CdHfN2 [R-3m], at the lattice parameters of MgHfN2 by HSE06 → theoretical minimum direct band gap 3.619 eV
WNb2Mo5 [I4/mmm] by WC → volume per atom 16 Å3/atom
SrPd2P4 [I4/mmm] by PET-MAD-S 1.6 (machine-learned potential) → volume per atom 19 Å3/atom
dehydroxylated pyrophyllite (Al2Si4O11) [P-1] by PBEsol+D3(BJ) (remark: doubtful: it includes the strain energy of another functional's geometry) → ΔEf -2.8 eV atom⁻¹
InGaAl2O6 [R-3] by PBEsol → elastic modulus C33 275.3 GPa, elastic modulus C44 58.33 GPa, polycrystalline Poisson's ratio ν (Hill average) 0.275, aggregate compressional wave velocity VP 7.471 km s⁻¹, transverse acoustic velocity vT in polycrystalline form 4.162 km s⁻¹, Debye characteristic temperature from elastic data 628.5 K
Cu2TiSe3 [C2/m] by PET-OMat-S (machine-learned potential) (remark: without LO-TO splitting) → highest-frequency Γ mode without LO–TO splitting 306 cm-1
Cs2KCo3Se6 [C2/m], biaxially strained by +2.4% in the (100) plane by r²SCAN (remark: without LO-TO splitting) → highest-frequency Γ mode without LO–TO splitting 264 cm-1
InGa4P3As2 [R3m] by PBEsol (remark: doubtful) → static k value 14
MgRhZn [Amm2] by r²SCAN → maximum distance from Zn to its first-shell neighbors 3.095 Å
Be4Se3O [P-43m] by HSE06 → theoretical minimum direct band gap 2.595 eV
IrPS [P2_13], [001] axis strained uniaxially by +3.6% by SevenNet-0 (machine-learned potential) → volume per atom 16 Å3/atom
RhNi2Zn3 [P4/mmm] by MACE-MPA-0 (machine-learned potential) → elastic modulus C44 94.73 GPa, polycrystalline Poisson's ratio ν (Hill average) 0.332